Calculated properties

reduced-density amorphous InGaZnO4 (ρ = 5.53 g cm⁻³), H atom (of a hydroxyl; nearest O at 0.981 and 1.83 Å; its O has Zn at 1.93 Å (which has 4 O), Ga at 1.96 Å (5 O)) at interstitial H (charge -1; as a hydroxyl; nearest metals Ga at 2.4 Å, Zn at 2.5 Å, Zn at 2.5 Å, Zn at 2.9 Å and Ga at 3.1 Å) by LAK on r²SCAN geometries (remark: such values missed their lab check, which had only other elements; a learned potential made the glass; it may ionize in a larger cell; metals trap two of the electrons, and in HSE06 such forms are almost never as stable as charge +1; includes a lasting rearrangement of the glass) -> ²H quadrupole coupling constant C_Q 0.237 MHz, EFG asymmetry parameter η 0.06